r2SCAN gives an O atom (bonded to 4 In; 3.15 Å from the defect) at an O vacancy (charge 0; the missing O was bonded to 2 In and 1 Ga; nearest metals Ga at 1.6 Å, In at 2.0 Å, In at 2.3 Å, In at 3.6 Å and In at 3.7 Å) in non-crystalline In-Ga oxide of metal composition In:Ga = 1:1 (remark: such values missed their lab check; a learned potential made the glass) a C_Q(¹⁷O) of -1.65 MHz and a ηQ of 0.62.

r2SCAN predicts that an O atom (bonded to 1 Ga and 3 Zn; 2.87 Å from the defect) at an O vacancy holding one H (charge +1; as H on metal; the missing O was bonded to 1 Ga and 2 Zn; nearest metals Ga at 1.7 Å, Zn at 2.0 Å, Zn at 2.1 Å, Ga at 3.0 Å and Zn at 3.4 Å) in non-crystalline Ga-Zn oxide of metal composition Ga:Zn = 1:2 (remark: such values missed their lab check; a learned potential made the glass) has a C_Q(¹⁷O) of -2.60 MHz and a ηQ of 0.30.

r2SCAN gives an O atom (bonded to 1 Ga and 2 Zn; 3.26 Å from the defect) at an O vacancy (charge 0; the missing O was bonded to 4 Zn; nearest metals Zn at 1.6 Å, Zn at 1.8 Å, Zn at 1.8 Å, Zn at 2.9 Å and Zn at 3.1 Å) in amorphous In-Ga-Zn oxide (In:Ga:Zn = 1:3:6) (remark: such values missed their lab check; a learned potential made the glass) a C_Q(¹⁷O) of 2.83 MHz and a ηQ of 0.48.

r2SCAN predicts that an O atom (bonded to 2 In and 2 Ga; 2.65 Å from the defect) at an O vacancy holding one H (charge +1; as H on metal; the missing O was bonded to 1 In, 1 Ga and 2 Zn; nearest metals In at 2.0 Å, Zn at 2.1 Å, Zn at 2.3 Å, Ga at 2.5 Å and In at 3.6 Å) in amorphous In-Ga-Zn-O (In:Ga:Zn = 3:2:1) (remark: such values missed their lab check; a learned potential made the glass; includes a lasting rearrangement of the glass) has a C_Q(¹⁷O) of 4.81 MHz and a ηQ of 0.54.

r2SCAN gives an O atom (bonded to 2 In and 2 Zn; 2.72 Å from the defect) at an O vacancy (charge +2; the missing O was bonded to 1 In and 2 Zn; nearest metals Zn at 1.9 Å, Zn at 2.2 Å, Zn at 2.6 Å, In at 3.0 Å and In at 3.4 Å) in amorphous In-Ga-Zn-O (In:Ga:Zn = 1:1:4) (remark: such values missed their lab check; a learned potential made the glass) a C_Q(¹⁷O) of 2.90 MHz and a ηQ of 0.32.

r2SCAN predicts that an O atom (bonded to 3 Ga; 3.43 Å from the defect) at an O vacancy (charge +2; the missing O was bonded to 3 Ga; nearest metals Ga at 1.8 Å, Ga at 2.5 Å, Ga at 2.5 Å, Ga at 2.5 Å and Ga at 3.1 Å) in Ga2O3 (amorphous) (remark: such values missed their lab check; a learned potential made the glass; includes a lasting rearrangement of the glass) has a C_Q(¹⁷O) of 6.24 MHz and a ηQ of 0.17.

r2SCAN gives an O atom (neighbours Ga at 1.85 Å (which has 4 O), Ga at 1.87 Å (4 O), Zn at 2.00 Å (4 O); 2.5 Å from the defect) at an O vacancy holding one H (charge +1; as H on metal; the missing O was bonded to 2 Ga and 1 Zn; nearest metals Ga at 1.7 Å, Zn at 2.0 Å, Ga at 2.5 Å, Ga at 2.8 Å and Ga at 3.2 Å) in non-crystalline Ga-Zn oxide of metal composition Ga:Zn = 5:1 (remark: such values missed their lab check; a learned potential made the glass) a C_Q(¹⁷O) of 5.54 MHz and a ηQ of 0.45.

r2SCAN predicts that an O atom (bonded to 2 In and 1 Ga; 2.40 Å from the defect) at an O vacancy with one H 2.9 Å away (charge -1; as H on metal; the missing O was bonded to 2 In, 1 Ga and 1 Zn; the metals nearest to the vacant site are Ga at 1.4 Å, In at 2.0 Å, In at 2.2 Å, Zn at 2.4 Å and Ga at 3.2 Å) in amorphous In-Ga-Zn oxide (In:Ga:Zn = 3:1:1) (remark: such values missed their lab check; a learned potential made the glass; the structure isn't a minimum in HSE06; it may ionize in a larger cell; metals trap two of the electrons, and in HSE06 such forms are almost never as stable as charge +1) has a C_Q(¹⁷O) of 5.55 MHz and a ηQ of 0.37.